Calculated properties

* Mo2GaC (R-3m): r2SCAN+SOC density of states within about 0.2 eV of the Fermi energy 0.953 states/eV per atom, ⟨vF⟩ 3.697 10⁵ m/s
* NiPtF6 (P312): r2SCAN-L theoretical band-gap energy 1.54 eV
* aluminum monoselenide (AlSe), isolated sheet, under an in-plane biaxial strain of -1%: GLLB-SC theoretical min. direct gap 4.174 eV
* PtSbS (P213, cubic): r²SCAN density of states within about 0.4 eV of the Fermi energy 0.405 states/eV per atom
* ZrTi2PtSi4 (Pm), +1.6% biaxial strain in the (001) plane: HSE06 theoretical band-gap energy 0.00 eV
* HfTi3Si4 (Pmmm): PET-MAD-S 1.6 (machine-learned potential) atomic volume 15.2 Å^3/atom
* InGa2NAs2 (P3m1): LDA (remark: doubtful: it includes the strain energy of another functional's geometry) ΔHf -0.09 eV/atom
* ordered GaP0.75As0.25 (I-42m, tetragonal): r²SCAN energy at which optical absorption first reaches 10 per micrometre 2.767 eV, reflectance at 589 nm 32.53 %, refractive index n (λ = 589 nm) 3.652, Im(ñ) at 589 nm 0.094, refractive index n (λ = 193 nm) 1.519, Im(ñ) at 193 nm 2.929
* GaAl6P2As5 (Imm2, orthorhombic): PET-OMAD-S (machine-learned potential) atomic volume 22.1 Å^3/atom
* gallium niobate (GaNbO4) (C2/m, monoclinic), [100] axis strained by +1.5%, remaining dimensions unchanged: PBEsol elastic strain energy 1.859 meV per atom, longitudinal stress in uniaxial tension (+) or compression (−) 3.591 GPa
* magnesium gallate (MgGa2O4) (Pnma, orthorhombic): SevenNet-0 (machine-learned potential) ΔHf -2.06 eV/atom
* Mg3Pb3Se5Te (P3m1, trigonal): TM atomic volume 32.1 Å^3/atom